La2ScGaO6 (space group P2_1/c)
functional: DFT-PBEsol
hole eff. mass (directional harmonic avg.): 1.151 m0
Voigt–Reuss–Hill shear modulus: 80.31 GPa
VRH Young's modulus: 208.3 GPa

MgSiO3 (space group R32), -2.4% axial strain in the [1-100] direction
functional: DFT-PBE
total energy per atom referenced to zero strain: 5.133 meV/atom
stress along the uniaxial loading direction (positive for tension): -7.550 GPa

SrPbRu2O6 (space group I-42m)
functional: RPBE
magnetic moment: 0.36 μ_B/atom

Mg3Hg3Zn2Se8 (space group Cmm2)
functional: DFT-PBEsol
crystallographic density Dx: 5.716 g cm⁻³
average distance from each atom to its closest neighbor: 2.513 angstrom
a: 8.403 angstrom
lattice parameter b: 8.418 angstrom
lattice constant c: 11.80 angstrom
mean bond length between the Mg site and its 4 nearest neighbours: 2.571 angstrom

Ag2CuSn (space group P3m1), at a pressure of 8 GPa
functional: DFT-r2SCAN
a: 2.980 angstrom
lattice constant c: 26.27 angstrom
crystallographic density Dx: 9.811 g cm⁻³
average distance from each atom to its closest neighbor: 2.695 angstrom

B5N2Sb3 (space group Imm2)
functional: PET-MAD-S 1.6 (machine-learned potential)
remark: without LO-TO splitting
maximum zone-center phonon frequency (no LO-TO splitting): 914 cm⁻¹

MnFeCo3Ni3 (space group R-3m)
functional: DFT-PBE
magnetic moment: 1.42 μ_B/atom

K2Li8TaNbO10 (space group P1), biaxially strained by -0.8% in the (010) plane
functional: DFT-r2SCAN
hole eff. mass (directional harmonic avg.): 2.041 m0